Computed values

Calculations on phosphorus substituting for Co at the Σ9 (221)[1-10] symmetric tilt grain boundary in fluorite CoSi2 (number of solute atoms per unit GB area = 0.79 nm⁻²) with DFT (PBEsol) (remark: not checked against measurements; the solute's site lies off the boundary plane) yield a segregation energy from the same sort of site in bulk CoSi2 (negative if bound) at the most stable site of -0.02 eV.